Q: What does r2SCAN on r2SCAN+rVV10 geometries give for the adsorbed product of the step W(CO)5* → W(CO)4* + CO* (earlier: W(CO)6 dissociates at its bond to CO) on bare Ta(110) (coverage 0.81 per nm²) (remark: the product may have lower forms)?
A: The work function (WF) of the surface with the adsorbed species is 4.91 eV.

Q: What does transition-state theory with Eckart tunneling on ωB97M-V//ωB97X-D3(BJ) give for the gas-phase formation of Ru(OOH)Cl3 and HCl from RuCl4 and H2O2 by protonolysis (remark: this method missed its lab check on rates; a ground state's spin is unsure; spin-contaminated; part of the path wasn't followed, so the barrier may be higher)?
A: The log10 k at 100 °C (high-pressure limit, k in cm³ molecule⁻¹ s⁻¹) is -17.5, the log10 k at 200 °C (high-pressure limit, k in cm³ molecule⁻¹ s⁻¹) is -16.8, the log10 k at 300 °C (high-pressure limit, k in cm³ molecule⁻¹ s⁻¹) is -16.3 and the log10 k at 400 °C (high-pressure limit, k in cm³ molecule⁻¹ s⁻¹) is -15.9.